Computed values

According to vdW-DF-cx, TiNbCSi [R3m] has a density of states within about 0.2 eV of the Fermi energy of 0.607 states/eV per atom and a Fermi velocity averaged over the Fermi surface of 4.134 10⁵ m/s.